Compound & Space group & Functional & Theoretical band gap Eg [eV] \\
\hline
TaO5As & Pca2_1, no. 29 & DFT-r2SCAN & 4.29 \\
Cu2ThGeSi & I4mm, no. 107 & DFT-r2SCAN & 0.00 \\
CsNO2 & Cm, no. 8 & DFT-HSE06 & 4.50 \\
KLiO & Cmce & DFT-HSE06 & 4.13 \\
NeArAs4O6 & Cm, no. 8 & DFT-HSE06 & 5.49 \\
SnGaBaF7 & P-1, no. 2 & DFT-r2SCAN & 4.16 \\
RhAg3Cl6 & R-3, no. 148 & DFT-r2SCAN & 1.60 \\
Na3Al3P4O16 & P2_1/c, no. 14 & DFT-r2SCAN & 5.84 \\
SrCCl & C2/m, no. 12 & r2SCAN+rVV10 & 4.08 \\
W2NaRb3O8 & P-3m1, no. 164 & DD-r2SCANH with spin-orbit coupling & 8.72 \\
CsAlO2 & Fd-3m & DFT-HSE06 & 6.14 \\
BaRb2Te2 & P-3m1, no. 164 & r2SCAN+rVV10 & 2.44 \\